First-principles data

We ran DFT-r2SCAN on silicon telluride (P3̄1m) and found that its electronic density of states near the Fermi level (within about 0.2 eV) is 0.352 states/eV per atom.